Computed values

| formula | symmetry | system | method | remark | result | measured |
|---|---|---|---|---|---|---|
| TaWMo2 | Fm-3m | - | PBE | - | D(E) averaged from about 0.4 eV below to about 0.4 eV above EF 0.493 states/eV per atom | - |
| CdH2O2 | P-3m1 | free-standing 2D crystal, 4 ML | r2SCAN+rVV10 | - | ionisation energy 4.48 eV | - |
| SiGe | P3m1 | P substituting for Ge, 1 in 18 | LDA | doubtful | total magnetic moment per cell 0.004 μB; largest on-site spin moment 0.000 μB | - |
| LaGa2 | - | (11-20) film, about 8 Å thick, with Ge for the outermost Ga | PBE | doubtful | D(E) averaged from about 0.2 eV below to about 0.2 eV above EF 0.504 states/eV per atom | - |
| InSbTe3 | - | free-standing 2D crystal | PBEsol | doubtful: the average over energy may be far from the value at the Fermi level itself, and can even change the other way | D(E) averaged from about 0.4 eV below to about 0.4 eV above EF 0.167 states/eV per atom | - |
| BN (boron nitride) | - | neutral nitrogen on the boron site in a sheet, 32 atoms per supercell | PBEsol | - | electron affinity (EA) 1.39 eV | - |
| SnGeSc4Te8 | C222 | - | AM05 | - | calculated bandgap 0.24 eV | - |
| hexagonal gallium nitride(10-10) surface | - | 8.4 Å slab | HSE06@PBE | - | calculated minimum direct band gap 2.694 eV | bulk GaN (wurtzite, P63mc): band gap = 3.42 eV (300 K) |
| γ-MoC | P-6m2 | - | PBE | - | c-axis resistivity scaling figure of merit (ρ0λ) 19.29 10⁻¹⁶ Ω m² | - |
| YBi2SbS6 | Cm | free-standing 2D crystal, 1-layer | optB86b-vdW | doubtful | ionisation energy 6.07 eV | - |
| gallium aluminum antimonide (GaAlSb2) | P-4m2 | selenium at the antimony position, 1 of 16 replaced | PBEsol | - | lattice parameter a 4.327 Å; lattice parameter c 6.140 Å; average of the 4 shortest interatomic distances from the doping site 2.606 Å; ΔV/V (per-atom volumes) -0.237 % | - |
| vanadium tungsten silicide (VWSi4) | Cmmm | (010) surface, 3.9 Å slab | PBE+rVV10L | - | work function 4.42 eV | - |
| In4ICl3 | - | free-standing 2D crystal | PBE | doubtful | electron affinity (EA) 2.77 eV | - |
| 6R-CaSi2 | R-3m | Sn substituting for Si (site 1 of 2), 1 in 16 | PET-OMat-S (machine-learned potential) | - | substitution energy E_sub 0.50 eV | - |
| GaAl5PSb3As2 | Pm | - | vdW-DF-C09 | - | effective mass of electrons 0.09 m0 | - |
| Sn3SSe5 | R3 | sheet, 1 layer | HSE06@PBE | doubtful | electron affinity (EA) 4.99 eV | - |
| BeO (beryllium oxide) | P42/mnm | nitrogen at the oxygen position, 12.5% N substitution | LDA | - | total magnetic moment per cell 0.996 μB; largest on-site spin moment 0.678 μB | - |
| Fe2SbAsS2 | P21 | - | PBE | doubtful: it includes the strain energy of another functional's geometry | mixing enthalpy with respect to P21/c FeSbS and P21/c FeAsS 24.29 meV atom⁻¹ | - |
| SnO (tin monoxide) | Pmn21 | free-standing 2D crystal, 4 ML | LDA | - | ionisation energy 5.19 eV | SnO (P4/nmm): ionisation energy = 4.65 eV (film, p-type, measured in air, photoelectron spectroscopy in air) |
| HfPtS2Se2 | Pm | neutral platinum on the hafnium site, 24 atoms per supercell | r2SCAN+D3(BJ) | - | avg. 1NN radial relaxation around the defect (+ outward, − inward) -0.129 Å; maximum change in position of a host atom 0.256 Å | - |
| BiSbSe3(010) surface | Cc | 14.9 Å slab | PBEsol | - | electron affinity (EA) 4.18 eV | - |
| Sn2S2SeTe | P3m1 | - | r2SCAN+D3(BJ) | - | D(E) averaged from about 0.4 eV below to about 0.4 eV above EF 0.205 states/eV per atom | - |
| sodium copper selenide (NaCuSe) | Cmme | neutral selenium vacancy, (110) biaxial strain ε = +0.8%, 24-atom cell, relative to the pure elements | PET-MAD-S 1.6+D3(BJ) (machine-learned potential) | - | ΔEf 3.28 eV | - |
| MgAl2S2Se2 | R-3m | copper at the magnesium position, -2.4% biaxial strain in the (0001) plane (indexed on the ordered cell), 1 in 4 | PBE+D3(BJ) | - | substitution energy E_sub 3.41 eV | - |